DFT results

According to HSE06, vacancy-compensated Nd-doped Pca2₁ ZrO₂, Nd on 6.25% of cation sites and vacancies on 1.56% of O sites (zero stress, one Zr₃₀Nd₂O₆₃ special quasirandom structure (SQS)) (remark: not checked against measurements) has an a lattice parameter of 5.294 Å, a cell parameter b of 5.082 Å and a cell parameter c of 5.122 Å.

At the transition-state theory on CCSD(T)//PBE0-D3(BJ) level, the gas-phase reaction SiH2(NMe2)2 + HF → SiHF(NMe2)2 + H2 (remark: not checked against measurements; the barrier from the reactants' complex may be much higher) shows a log10 of the rate per molecule in s⁻¹ at a co-reactant partial pressure of 100 Pa and 200 °C of -9.7, a log10 of the rate per molecule in s⁻¹ at a co-reactant partial pressure of 100 Pa and 300 °C of -7.7 and a log10 of the rate per molecule in s⁻¹ at a co-reactant partial pressure of 100 Pa and 400 °C of -6.2.

At the harmonic transition-state theory on RPBE//rev-vdW-DF2 level, the decomposition of surface-bound CNH to surface-bound CN and hydrogen adatom on Co(0001) shows a log10 k_fwd (s⁻¹) at 200 °C of 4.5, a log10 k_fwd (s⁻¹) at 300 °C of 5.9, a log10 k_fwd (s⁻¹) at 400 °C of 6.9 and a log10 of the reverse reaction rate per site in s⁻¹ at unit coverages and 300 °C of 4.7.

At the r²SCAN on r²SCAN+rVV10 geometries level, a Hf atom (in C6H20HfLaN3O2; bonded to O and 3 N) of the adsorbed product of the step La-O-H* + Hf(NMe2)4 → La-O-Hf(NMe2)3* + HNMe2 (earlier: LaCp3 binds at O-H and loses Cp as CpH, then H2O replaces the grafted group's Cp with OH, releasing CpH (twice)) on (101) surface of α-cristobalite SiO₂ with a single-silanol density of 4.9 nm⁻² (adsorption density 0.61 nm⁻²) (remark: the product may have lower forms; less sure, as electrons probably drifted into a level that the hole pulls down) shows a Bader charge on core-ionised Hf, counting the hole's positive charge of 2.37 e and a change in adsorbate Bader electron population from the ground state to the core-hole state (overestimates electron transfer) of 0.10.

At the rev-vdW-DF2 level, the reaction CHCHCHCHCH* → CHCHCHCHC* + H* on Ir(111) (remark: not checked against measurements) shows a ΔE_r (each adsorbed species calculated separately) of -0.27 eV.

According to r²SCAN+rVV10, cation-codoped polar orthorhombic HfO₂ containing Al (6.25% of cation sites) and Ta (6.25% of cation sites) (zero stress, one Hf₂₈Al₂Ta₂O₆₄ special quasirandom structure (SQS)) has a Q_Bader(Al), mean of 2.60 e, a Q_Bader(Hf), mean of 2.73 e, a Q_Bader(Ta), mean of 3.04 e and a Q_Bader(O), mean of -1.37 e.

At the LAK on r²SCAN geometries level, an O atom (of a hydroxyl; neighbours In at 2.12 Å (which has 5 O), Zn at 2.17 Å (5 O), In at 2.37 Å (6 O); H at 0.973 Å; 0.97 Å from the defect) at interstitial H (charge +1; as a hydroxyl; nearest metals Ga at 2.6 Å, Zn at 2.7 Å, In at 2.7 Å, In at 3.0 Å and In at 3.0 Å) in amorphous InGaZnO4 (cooled at 270 K/ps) (remark: such values missed their lab check; a learned potential made the glass; includes a lasting rearrangement of the glass) shows a ¹⁷O quadrupole coupling C_Q (eQV_zz/h) of -5.69 MHz and a quadrupolar asymmetry of 0.49.

At the a mean-field microkinetic model on r²SCAN+rVV10//rev-vdW-DF2 (worse than guessing on published processes) level, thermal ALD of TiAl on Al-terminated γ-TiAl(110) using sequential pulses of TiF₄, AlCl₃ and H₂ (doses: 10 Pa for 2 s then 100 Pa for 10 s then 100 Pa for 10 s, with 5 s purges) (remark: this model missed its lab check; saturation is unsure, as dense layers rebuild the surface; the slab's lower magnetic state isn't used; no growth of TiAl; that may be false, as this functional puts deposition too far uphill; the outcome rests on a by-product's vapour pressure, which is very unsure) shows a net Al GPC at 200 °C of 0.00 atoms/nm² and a net Ti GPC at 200 °C of 0.00 atoms/nm².

According to r²SCAN+rVV10, one Pd atom on free-standing pristine monolayer 1T-HfSe2 (where it lands) has a Bader effective charge of Pd, positive for electron loss of -0.15 e, a Hirshfeld spin moment of Pd of 0.00 Bohr magnetons, a net magnetic moment (spin) of 0 Bohr magnetons, a shortest Pd–Se interatomic distance of 2.44 Å and a shortest Pd–Hf interatomic distance of 2.90 Å.

According to ωB97M-V/SMD//B3LYP-D4, the first transition state in the aqueous cleavage of the Si-O bond of SiF2-O in the ring SiF2O(SiH2O)3 (a cluster model of SiO2) by HF (3 further explicit waters, etchant at 1 mol/L, associative path; at this point: Si-F forms and H transfer) has a Wiberg bond index of the Si–O bond to the leaving group of 0.75, an IAO partial charge of the central Si of 2.03 e, an IAO charge on the leaving O of -1.01 e and a Wiberg bond index of the forming Si–F bond of 0.15.

At the harmonic transition-state theory on RPBE//rev-vdW-DF2 level, CH₃ transfer from adsorbed Si(CH₃)(OC(CH₃)(CHC(CH₃)(O))) to the Mo(110) surface leaving adsorbed SiOC(CH₃)(CHC(CH₃)(O)) shows a log10 k_fwd (s⁻¹) at 200 °C of -2.7, a log10 k_fwd (s⁻¹) at 300 °C of 0.0, a log10 k_fwd (s⁻¹) at 400 °C of 1.9 and a log10 of the reverse reaction rate per site in s⁻¹ at unit coverages and 300 °C of 4.7.

At the PBEsol level, vacancy-compensated Mn-doped Pca2₁ HfO₂, Mn on 3.12% of cation sites and vacancies on 1.56% of O sites (all stresses relaxed to zero, one SQS model Hf₃₁MnO₆₃, homogeneous (not domain-wall) switching with polar and spacer layers swapped) (remark: not checked against measurements; another path to the same state is lower) shows a polarization switching barrier of 97.6 meV per formula unit.